{"compound": "AgSi₂AsP₂", "space_group": "Cc, #9", "method": "DFT (r2SCAN)", "volume per atom [Å3/atom]": 20}
{"compound": "Ta₂TiMo₅", "space_group": "I4/mmm, #139", "method": "DFT (r2SCAN)", "bulk modulus B [GPa]": 235}
{"compound": "Ir₃SiO₈", "space_group": "Immm, #71", "method": "hybrid DFT (HSE06)", "volume per atom [Å3/atom]": 10}
{"compound": "GdC₂", "space_group": "C2/m, #12", "method": "DFT (r2SCAN)", "volume per atom [Å3/atom]": 14}
{"compound": "Cd₄S₂SeTe", "space_group": "P3m1, #156", "method": "DFT (PBEsol)", "modulus of rigidity (Hill average) [GPa]": 14.45, "Hill Young's modulus EH [GPa]": 39.68, "elastic stiffness c11 [GPa]": 71.99, "elastic stiffness c12 [GPa]": 44.25, "elastic stiffness c13 [GPa]": 38.29, "elastic stiffness c33 [GPa]": 83.38}
{"compound": "Cd3SnSe2Te2", "space_group": "R3m", "method": "DFT (r2SCAN)", "E_form [eV atom⁻¹]": -0.5}
{"compound": "ScB₂N₃", "space_group": "P-6m2, #187", "method": "r2SCAN+rVV10", "volume per atom [Å3/atom]": 10}
{"compound": "SnGe₂C₄Si", "space_group": "I-42m, #121", "method": "hybrid DFT (HSE06)", "computed bandgap energy [eV]": 2.2}
{"compound": "LiO₂", "space_group": "Pnnm, #58", "method": "v2-sregTM", "computed bandgap energy [eV]": 0.0}
{"compound": "Zn3HgSe4", "space_group": "Fmm2", "system": "Aem2 order", "method": "SevenNet-0 (machine-learned potential)", "E_form [eV atom⁻¹]": -0.6}
{"compound": "C₄H₁₂F₄O₂Se₂Sn₂", "space_group": "P-1, #2", "system": "-1.2% uniaxial strain along [100]", "method": "ωB97X", "computed bandgap energy [eV]": 9.3}
{"compound": "SrC2-II", "space_group": "C2/c", "method": "PET-OMat-S (machine-learned potential)", "modulus of rigidity (Hill average) [GPa]": 10.53, "Hill Young's modulus EH [GPa]": 29.26, "VRH Poisson's ratio": 0.389, "longitudinal acoustic velocity (polycrystalline average) [km s⁻¹]": 4.278, "polycrystalline transverse sound velocity [km s⁻¹]": 1.822, "ΘD (elastic) [K]": 227.9}